formula; space group; case; theory; remark; result
free-standing (210) slab of antipolar orthorhombic (Pbca) HfO2 with 8 cation layers; -; 3 adsorbed H2O per face per 73 Å² surface unit cell, indices based on a 10.0 × 5.2 × 5.0 Å unit cell; r²SCAN+rVV10; this method missed its lab check; "γ_surf (mean of both faces, relative to the crystal and free H2O at 0 K) 0.69 J m-2; E_ads per H2O on the clean slab (negative if exothermic) -2.084 eV"
low-cristobalite SiO2(101) (single-silanol coverage: 4.9 nm⁻²); -; "band of the bend of OH bonded to Si (mixed with the Si-O stretch of OH bonded to Si; motion of the slab's own bonds; one mode per cell) at the reacting site before the step O-H* + Hf(OEt)4 → O-Hf(OEt)3* + EtOH, A_cell = 1.6 nm²"; r²SCAN+rVV10; not checked against measurements; I_IR per cell (E ⊥ surface) 2.2 km/mol
Sn at the coincidence interface between Mo(110) and bilayer graphene; -; 1.12 nm² per solute atom, 16:22 coincidence of surface unit cells, 6.2° in-plane rotation, strain in graphene of -0.1% and -2.6%; rev-vdW-DF2; "the same calculation in r2SCAN missed its lab check; an idealized interface, with no sites tried inside the graphene"; Rice-Wang strengthening energy per solute atom (positive = strengthening, negative = embrittling), solute remaining on the Mo surface -0.86 eV
W_Ni at the CSL interface between NiAl(110) and bilayer graphene; -; lowest-energy site, 1 solute per 1.04 nm², 9:20 surface-cell match, 30° rotation, graphene strained 0.8% and -1.2%; r²SCAN+rVV10; an idealized interface, with no sites tried inside the graphene; "nearest Al neighbour distance from the W solute 2.58 angstrom; nearest Ni neighbour distance from the W solute 2.86 angstrom; nearest C neighbour distance from the W solute 3.52 angstrom; q_Bader of the W solute -2.25 e; V_Voronoi of the W solute 17.1 Å³"
gaseous Mo(C4H6)(CO)2; -; name: (butadiene)dicarbonylmolybdenum; CCSD(T)//ωB97X-D3(BJ); not checked against measurements; "vertical ionization energy 7.40 eV; E(neutral) − E(anion) with both at the neutral equilibrium geometry 1.18 eV; EA_ad 1.44 eV; anion VDE 1.78 eV"
RuAl; Pm-3m; vacancy-mediated migration of Rh, occupying the Al lattice site, associated with a missing Al atom; optB86b-vdW on r²SCAN geometries; "the same calculation in r2SCAN missed its lab check; a lower, disordered structure isn't counted; an upper bound; the vacancy wasn't relaxed in its final electronic state"; activation energy for diffusion with a frozen-in vacancy concentration 2.85 eV
SiH2Cl2* → SiHCl2* + H* on Ru/Si-terminated RuSi(110) (CsCl-type) with 14.4 Si per nm² already adsorbed; -; lateral cell area: 0.97 nm²; harmonic transition-state theory on rev-vdW-DF2; "this method missed its lab check on clean surfaces' barriers; the surface itself rearranges"; log10 k_b (s⁻¹ per site, unit coverages) at 300 °C 3.0
interstitial O near the a-La2O3/a-SiO2 interface; -; d = 3.3 Å from interface 1 into a-La2O3, first shell: 3 La / 1 O (charge 0), 4 La (charge -2); HISS; "one site in one model; a metastable level in HSE06; the defect moves or rebonds away from this site; the same calculation in HSE06 missed its lab check"; Fermi level above the amorphous La2O3 VBM at which charge states 0 and -1 have equal formation energy 2.75 eV